Simulation summary

GGA-PBEsol predicts that V_Ga⁰ in GaInO₃ [R32, rhombohedral] (40-atom cell, μi = μi(pure element)) has an E_form of 9.40 eV.

rev-vdW-DF2 predicts that a (110) thin film of lead(II) selenide (PbSe) (~13 Å thick) has a theoretical lowest direct band-gap energy E_dir of 0.850 eV.

PBE+D3(BJ) gives a neutral Sn vacancy (8-fold site) in Sn2GeSiO8 [I-4] (24-atom cell) a net spin magnetisation per cell of 4 μ_B and a largest local spin magnetic moment μ_spin of 0.426 μ_B.

GGA-PBEsol gives Ti₂ZrHfN₄ [Pmmm, orthorhombic] an a-axis lattice constant of 3.107 Å, a cell length b of 4.383 Å and a lattice parameter c of 6.219 Å.

GGA-PBEsol predicts that Bi substituting for Pb in a sheet of PbI2 (1 in 12) (remark: doubtful) has a net spin magnetisation per cell of 0.500 μ_B and a largest local spin magnetic moment μ_spin of 0.150 μ_B.

rev-vdW-DF2 predicts that the (100) facet of PdPtSi₂ [Pmn2₁, orthorhombic] (5.3 Å thick film) has a WF of 4.89 eV.

r2SCAN+D3(BJ) gives Hf substituting for Zr in Zr2TiSnN4Cl4 [Fmm2] (1 in 6) (remark: doubtful: it includes the strain energy of another functional's geometry) a ΔE_sub of -0.12 eV.

GGA-PBEsol gives Nb substituting for Ta (site 2 of 3) in HfTa2C3 [P2/m] (25% Nb) an average DOS within approximately ±0.4 eV of the Fermi level of 0.285 states/eV per atom.

r²SCAN gives Bi_Ti in TaTiCN [R3m, rhombohedral] (1 in every 13 substituted) an average DOS within approximately ±0.4 eV of the Fermi level of 0.314 states/eV per atom.

WC predicts that the (100) facet of B11 CuTi (7.7 Å thick film) has a theoretical band gap Eg of 0.00 eV.

PBE+D4 gives a 2D sheet of arsenic(III) selenide (As₂Se₃) [P2₁/c, monoclinic] (2-layer-thick film) a VBM depth below vacuum of 5.07 eV.

AM05 gives SnAlY₂Si₂ [P1̄, triclinic] an average DOS within approximately ±0.4 eV of the Fermi level of 0.403 states/eV per atom.

PET-MAD-S 1.6 (machine-learned potential) predicts that the (0001) facet of hcp cadmium metal (13.2 Å thick film) has a surface energy of 0.35 J m-2. As measured, Cd (phase not stated) has a mean surface energy of 0.67 J/m² (573 K).

rSCAN gives Cs₃P₂BrCl₈ [C2/m, monoclinic] (remark: doubtful: it includes the strain energy of another functional's geometry) an energy of mixing ΔE_mix (reference states: Cs₃P₂Cl₉ and Cs₃P₂Br₉, both in space group P3̄m1) of 2.221 meV per atom.

GGA-PBE predicts that Ti_Sc (site 1 of 2) in In₂Sc₃N₅ [C2/m, monoclinic] (doped with 16.7% titanium) (remark: doubtful: the moment doesn't fit the electron count, so bands are partly filled on this k-mesh) has a net spin magnetisation per cell of 0.541 μ_B and a largest local spin magnetic moment μ_spin of 0.325 μ_B.

r²SCAN gives Ir₃Te₂Se₄ [Cm, monoclinic] a ρ_calc of 10.06 g/cc, a nearest-neighbor distance averaged over all atoms of 2.517 Å, an a-axis lattice constant of 19.11 Å, a cell length b of 3.855 Å, a lattice parameter c of 5.146 Å and an angle β between the conventional lattice vectors a and c of 91.64 deg.